Simulation summary

rock-salt yttrium monoselenide, biaxially strained by +2.4% in the (001) plane, cell otherwise fixed by r2SCAN meta-GGA => mean distance to the nearest neighbour 2.880 Å, shortest distance from Y to its first shell of neighbours 2.880 Å, longest distance from Y to its first shell of neighbours 2.949 Å